Calculated properties

| compound | symmetry | system | theory | remark | result |
|---|---|---|---|---|---|
| triclinic CoPt4Cu5 | P-1 | (100) slab, d_slab = 8.5 Å | r2SCAN+rVV10 | - | surface energy per unit area 2.3 J/m² |
| trigonal Co5Ni2Ge4 | P3m1 | neutral Co antisite on the Ni site (14-fold site), 33-site supercell, all Δμ = 0 relative to the elemental phases | r²SCAN | - | formation enthalpy 0.4 eV |
| cubic niobium-tin | - | - | LDA | - | mean density of states in a window of roughly ±0.4 eV centred on EF 1.195 states/eV per atom |
| monoclinic Mg2Cd3Te5 | Cm | Mn atom occupying a Cd lattice site (site 1 of 3), substituted fraction x = 1/9 | r²SCAN | - | net magnetic moment of the simulation cell (spin only) 5.001 Bohr magnetons; maximum site-projected spin moment 4.394 Bohr magnetons |
| monoclinic WMoSSe3 | P2/m | - | HISS | doubtful | effective mass of electrons 0.49 m0 |
| tetragonal Li2RaSnSe4 | I-42m | (100) slab, d_slab = 10.7 Å | SCAN | - | ionisation energy 6.1 eV |
| orthorhombic cesium tribromide | Pnma | (001) slab, d_slab = 14.3 Å | HSE06 | - | ionisation energy 7.2 eV |
| Ca2Cu4GeAs3 | P-4m2 | - | r²SCAN | - | mean density of states in a window of roughly ±0.4 eV centred on EF 0.267 states/eV per atom |